DFT results

HSE06-D3(BJ)//r2SCAN+rVV10 run on α-cristobalite SiO2(101) slab terminated by 4.9 single Si–OH groups per nm² of surface, etch step (*O)SnF3 + H2O(g) → *OH + SnF3(OH)(g) (H2O breaking the last Sn-O back bond; once the site has reacted with 2 HF; Sn in place of the reacting Si atom; the site also has a dative bond to *OH), 1.63 nm² surface cell (remark: not checked against measurements; a better way to the gas may need less; other bonds change too) finished: energy required to desorb the volatile reaction product = 1.68 eV